Calculated properties

With ωB97X-D3(BJ), we obtain for the PtHCl(CO)₂ + SiH₄ → PtH₂(CO)₂ + SiH₃Cl ligand-exchange transition state in the gas phase (2-step reaction in the singlet state, step 2) a Pt-Cl distance (bond that the reaction breaks) of 2.43 Å, a Pt-Cl Mayer bond order (bond that the reaction breaks) of 0.35, a Si-H distance (bond that the reaction breaks) of 3.48 Å, a Si-H Mayer bond order (bond that the reaction breaks) of 0.00, a Pt-H distance (bond that the reaction forms) of 1.56 Å and a Pt-H Mayer bond order (bond that the reaction forms) of 0.89.
Calculations on the PtCl₂(CO)₂ + In(CH₃)₃ → Pt(CH₃)Cl(CO)₂ + In(CH₃)₂Cl ligand-exchange transition state in the gas phase (reaction path with spin multiplicity 1) with ωB97X-D3(BJ) yield a Pt-Cl distance (breaking bond) of 2.45 Å, a Pt-Cl Mayer bond order (breaking bond) of 0.57, a In-C distance (breaking bond) of 2.33 Å, a In-C Mayer bond order (breaking bond) of 0.70, a Pt-C distance (forming bond) of 2.53 Å and a Pt-C Mayer bond order (forming bond) of 0.24.